r2SCAN run on rhombohedral Pt3Ba (R-3m, rhombohedral), -4.5% uniaxial deformation along [11-20] (remark: without LO-TO splitting) finished: maximum zone-center phonon frequency (no LO-TO splitting) = 200 1/cm
PET-OMAD-S (machine-learned potential) run on half-Heusler BiPdLa (remark: without LO-TO splitting) finished: maximum zone-center phonon frequency (no LO-TO splitting) = 123 1/cm
BEEF-vdW run on rhombohedral TaMgN2 (R-3m, rhombohedral) (remark: without LO-TO splitting) finished: maximum zone-center phonon frequency (no LO-TO splitting) = 673 1/cm
HSE06 run on MnRhPtGa (F-43m), on the lattice of MnRhPtAl (remark: without LO-TO splitting) finished: maximum zone-center phonon frequency (no LO-TO splitting) = 248 1/cm